Simulation summary

harmonic transition-state theory on r2SCAN+rVV10//rev-vdW-DF2 gives the reaction Ir(CO)* → Ir* + CO* on Ir(111) precovered with 5.8 CO per nm² (periodic surface cell of 1.03 square nanometres) (remark: the same calculation in rev-vdW-DF2 missed its lab check on clean surfaces' barriers; may be too fast, as any rise to the separated fragments isn't counted) a log10 of the forward rate constant in s⁻¹ (200 °C) of 3.7, a log10 of the forward rate constant in s⁻¹ (300 °C) of 5.2 and a log10 of the forward rate constant in s⁻¹ (400 °C) of 6.2.

harmonic transition-state theory on rev-vdW-DF2 gives the reaction C6H6* → cyclo[CCHCHCHCHCH]* + H* on Ru(0001) (remark: this method missed its lab check on barriers) a log10 of the forward rate constant in s⁻¹ (200 °C) of 5.3, a log10 of the forward rate constant in s⁻¹ (300 °C) of 6.6, a log10 of the forward rate constant in s⁻¹ (400 °C) of 7.6, a log10 of the backward rate constant in s⁻¹ (300 °C, per site at unit coverages) of 8.4 and a log10 of the reaction probability per collision from the gas (300 °C) of 0.0.

harmonic transition-state theory on r2SCAN+rVV10//rev-vdW-DF2 predicts that the reaction Rh(CH2CHCHCH2)(Cp)* + O* → Rh(cyclo[CCHCHCHCH])(CH2CHCHCH2)* + OH* on Rh(111) (remark: the same calculation in rev-vdW-DF2 missed its lab check on barriers; the slab's lower magnetic state isn't used) has a log10 of the forward rate constant in s⁻¹ (200 °C, per site at unit coverages) of -0.5, a log10 of the forward rate constant in s⁻¹ (300 °C, per site at unit coverages) of 1.8, a log10 of the forward rate constant in s⁻¹ (400 °C, per site at unit coverages) of 3.5 and a log10 of the backward rate constant in s⁻¹ (300 °C, per site at unit coverages) of -4.6.

harmonic transition-state theory on optB88-vdW//rev-vdW-DF2 predicts that the surface reaction MoOCl4_ads → MoCl4_ads + O_ads on Mo(110) with 10.7 × 10¹⁴ cm⁻² of preadsorbed NH (periodic surface cell of 1.12 square nanometres) (remark: the same calculation in rev-vdW-DF2 missed its lab check on clean surfaces' barriers; the layer rearranges into a higher form than its reference, and a lower one may exist; may be too fast, as any rise to the separated fragments isn't counted) has a log10 of the forward rate constant in s⁻¹ (200 °C) of 5.5, a log10 of the forward rate constant in s⁻¹ (300 °C) of 6.8, a log10 of the forward rate constant in s⁻¹ (400 °C) of 7.7 and a log10 of the reaction probability per collision from the gas (300 °C, if the layer doesn't block it) of 0.0.